Calculated properties

[DFT (PBEsol)] cubic Mg2C in Fm-3m: conduction-band effective mass = 0.26 m0
[DFT (PBEsol)] BaPdF4 in I4/mcm: conduction-band effective mass = 1.74 m0
[DFT (PBE)] tetragonal LaLuAl2O6 in P4/mmm: conduction-band effective mass = 0.54 m0
[r2SCAN meta-GGA] Ga3AlO6 in R3, +1.6% biaxial strain in the (0001) plane: conduction-band effective mass = 0.28 m0
[r2SCAN meta-GGA] orthorhombic Al3P2As in Pmm2, +2.4% shear strain between [001] and [100]: conduction-band effective mass = 0.31 m0
[DFT (PBEsol)] LiGaSe2 in Ima2 (remark: doubtful: the gap is so narrow that the bands may be inverted): conduction-band effective mass = 0.12 m0
[r2SCAN meta-GGA] In6P5As in Cm: conduction-band effective mass = 0.06 m0
[rev-vdW-DF2] orthorhombic ordered WS1.5Te0.5 in Imm2, +1% uniaxial strain along [100], other dimensions held (remark: doubtful: the gap is so narrow that the bands may be inverted): conduction-band effective mass = 0.42 m0
[DFT-LDA] monoclinic Cd3Sc2SiO8 in Cm, on the lattice of Cd3Ga2SiO8: conduction-band effective mass = 0.36 m0
[DFT (PBE)] monoclinic ordered Ga0.5Al0.5Sb in Cm (remark: doubtful: the gap is so narrow that the bands may be inverted): conduction-band effective mass = 0.04 m0
[DFT (PBEsol)] tetragonal ZrSi4C5 in I-4: conduction-band effective mass = 0.95 m0
[PBE+D3(BJ)] TaVO5 in P21/m, +3.6% biaxial strain in the (001) plane (remark: doubtful): conduction-band effective mass = 1.96 m0